Calculations on the reaction Ir(hfac)(CO)2* → Ir(hfac)(CO)* + CO* on Ir(111) precovered with 1.2 hfac per nm² (1.61 nm² cell, hfac: hexafluoroacetylacetonate) with rev-vdW-DF2 yield an Ir-C bond length in the transition state (breaking bond) of 2.94 Å, an imaginary frequency of the transition state (magnitude, rigid slab) of 172 1/cm, a net QTAIM charge on the adsorbate in the transition state of -0.56 e and a ZPVE correction to the forward barrier height of -0.05 eV.